We ran DFT (r2SCAN) on ScInGa2N4 (space group R-3m) (+2.4% biaxial strain in the (0001) plane, other dimensions held) and found that its strain energy is 19.57 meV/atom and its mean in-plane normal stress in the tension-positive convention is 11.77 GPa.